Q: What does r²SCAN+rVV10//rev-vdW-DF2 give for the reaction SiF* + H* → HF* + Si* on Mo(111) (remark: not checked against measurements)?
A: The ΔrE for separately adsorbed species is 1.07 eV.

Task: estimate the B3LYP-D4/C-PCM result for the third transition state in the aqueous cleavage of the Si-Si bond of Si(OSiH3)(SiH3)(OH)-SiH3 (a cluster model of silicon with oxygen) by OH⁻ (3 further explicit waters, etchant at 1 mol/L, associative path; at this point: H transfer).
Answer: length of the Si–Si bond to the leaving group 4.133 Å and magnitude of the imaginary frequency ν‡ 1047 cm^-1

Q: What does optB88-vdW//rev-vdW-DF2 give for *Al(CH₃)₃Cl → *Al(CH₃)₃ + *Cl on the Al/Rh-terminated RhAl(110) facet (remark: this method puts whole depositions too far uphill; a pose with a barely broken bond is lower)?
A: The ΔrE for separately adsorbed species is -0.49 eV.

Q: What does harmonic transition-state theory on optB88-vdW//rev-vdW-DF2 give for Al(CH₃)₂F* → Al(CH₃)F* + CH₃* on the Al-terminated γ-TiAl (110) surface (remark: the same calculation in rev-vdW-DF2 missed its lab check on barriers)?
A: The log₁₀ of the forward rate constant kf (s⁻¹) at 200 °C is 12.1, the log₁₀ of the forward rate constant kf (s⁻¹) at 300 °C is 12.2, the log₁₀ of the forward rate constant kf (s⁻¹) at 400 °C is 12.3, the log10(k_rev/s⁻¹) at 300 °C, per site at unit coverages is 10.8 and the log10 of the reactive sticking probability at 300 °C is 0.0.

Task: estimate the PBEsol on rescaled r²SCAN geometries result for a free-standing 0.7 nm thick (10-10) film of Ru in P63/mmc (6 atomic layers, both faces Ru-terminated and cut 0.78 Å above the next layer, with 8.7 O atoms/nm² adsorbed in an ordered layer on the top face) (remark: functionals differ widely on its moments).
Answer: max. site magnetic moment 0.17 μ_B, lowest signed atom-resolved magnetic moment (positive along the largest moment) 0.00 μ_B and signed sum of atomic magnetic moments in the 7-atom cell 0.24 μ_B

Task: estimate the PBEsol ΔSCF on r²SCAN+rVV10 geometries result for a surface Si atom (bonded to 4 Ni and Si, and to W of the adsorbate; 0.1 Å above the adsorbate-free surface's top heavy atom) beside reacted WCl6 (split into Cl4W (on Ni and Si) and 2 × Cl (on Si)) on bare (010) surface of NiSi (space group Pnma, b < a and b < c) (adsorbate coverage of 0.89 per nm²) (remark: its lab check passed, but had no case like this; the thin slab distorts; the surface is metastable, as it has a lower form; other products may be lower).
Answer: silicon 2p3/2 electron binding energy below the Fermi level after calibration against a single experimental peak 99.32 eV and Si 2p3/2 chemical shift referenced to the substrate's own Si 2p3/2 line -0.44 eV

Task: estimate the r²SCAN ΔSCF on r²SCAN+rVV10 geometries result for a surface O atom (bonded to Si, and to Mo of the adsorbate; 0.4 Å below the adsorbate-free surface's top heavy atom) beside the adsorbed product of the step O-H* + Mo(NtBu)2(NMe2)2 → O-Mo(NtBu)2(NMe2)* + HNMe2 on α-cristobalite SiO2(101) with 4.9 single silanols per nm² (coverage 0.61 per nm²) (remark: its lab check passed, but had no case like this; the product may have lower forms).
Answer: oxygen 1s ionisation energy referred to the adsorbate-free surface's vacuum level after calibration against a single measured line 536.61 eV, O 1s chemical shift referenced to the substrate's own O 1s line -1.36 eV, initial-state term of ΔEB(O 1s) relative to the substrate line -0.39 eV and final-state term of ΔEB(O 1s) relative to the substrate peak -0.97 eV

Task: estimate the scalar-relativistic LDA result for a two-atom system of uncharged Ca and Zn in free space (lowest state found, referenced to the free atoms) (remark: not checked against measurements).
Answer: pair potential V(r) at r = 1.8 Å 5.022 eV, pair potential V(r) at r = 2 Å 2.791 eV, pair potential V(r) at r = 2.2 Å 1.578 eV, pair potential V(r) at r = 2.4 Å 0.815 eV, pair potential V(r) at r = 2.6 Å 0.265 eV and pair potential V(r) at r = 2.8 Å -0.035 eV

Q: What does PBE0-D3(BJ)//ωB97X-D3(BJ) give for the gas-phase dissociative ionization e⁻ + InMe2(NC4H8) → InMe2 + NC4H8⁺ (rearranged) + 2 e⁻ (ligand: pyrrolidino) (remark: not checked against measurements)?
A: The 0 K thermochemical limit for the reaction is 7.78 eV.

Task: estimate the ωB97M-V/SMD//B3LYP-D4 result for the second TS in the Ga-As bond-breaking reaction of the GaAs model cluster Ga(OH)₂(H₂O)-AsH₂ with OH⁻(aq) (no further explicit waters, etchant at 1 mol/L, hydrolysis; at this point: H transfer).
Answer: Wiberg bond order between the central Ga and the leaving As 0.04, charge of the central Ga in Knizia's intrinsic atomic orbital scheme 1.36 e and q_IAO(leaving As) -0.48 e

Q: What does HSE06 (relaxed in HSE06) give for H_i in a melt-quenched a-InGaZnO₄ model, dT/dt = -3 K/ps during the quench (site-averaged, EF at the CBM, relative to ½H₂) (remark: a learned potential made the glass; not checked against measurements; some of its traps are shallow in r2SCAN, and may ionise in a larger cell)?
A: The formation energy of the defect in the -1 charge state is 0.81 eV.

Q: What does HSE06 give for a Mo interstitial (Moᵢ) in B-Nb₂O₅ (remark: a lower state may be missing; the guest may have taken a host atom's site; an unsure finite-size correction; this method missed its lab check on levels)?
A: The ZPL of the conduction-band-to-defect transition (initial charge state +6) is 2.38 eV, the reorganisation energy λ for electron capture by a centre of charge +6 is 1.16 eV, the emission maximum assuming radiative electron capture by a center of charge +6 is 1.22 eV and the photoluminescence linewidth at room temperature for recombination of a conduction-band electron with the defect in charge state +6 is 0.72 eV.